{"formula": "triclinic NbVPt14", "sg": "P-1", "xc": "SevenNet-0 (machine-learned potential)", "remark": "without LO-TO splitting", "top optical phonon [cm-1]": 160}
{"formula": "monoclinic Ga4TiO8", "sg": "C2/m", "case": "at 6 GPa", "xc": "GLLB-SC", "computed band gap [eV]": 4.94}